| formula | symmetry | system | functional | result |
|---|---|---|---|---|
| Sn<sub>5</sub>Te<sub>6</sub> | P-1, no. 2 | - | DFT (r2SCAN) | mean atomic volume 32.6 Å³ per atom |
| Ba<sub>2</sub>PtAu<sub>2</sub> | Cmcm, no. 63 | (010) face | DFT (PBEsol) | work function 1.83 eV |
| Sn(SO<sub>4</sub>)(SeO<sub>4</sub>) | P-3, no. 147 | - | G0W0 with spin-orbit coupling | calculated band gap 5.72 eV |
| HgScInSnS<sub>6</sub> | P2/c, no. 13 | - | hybrid DFT (HSE06) | calculated smallest direct band-gap energy E<sub>g</sub>,dir 2.16 eV |
| Ca3TeO6 | P21/c | (11-3) surface | DFT (r2SCAN) | surface formation energy 1.34 J/m2 |
| NaSbO<sub>2</sub>(OH)<sub>2</sub> | C2/c, no. 15 | - | hybrid DFT (HSE06) | calculated smallest direct band-gap energy E<sub>g</sub>,dir 4.92 eV |
| HfSnO<sub>4</sub> | P2/c, no. 13 | - | hybrid DFT (HSE06) | calculated band gap 5.26 eV |
| Ba<sub>16</sub>TiOsW<sub>6</sub>O<sub>40</sub> | Cm, no. 8 | (010) face | DFT (r2SCAN) | surface formation energy 1.03 J/m2 |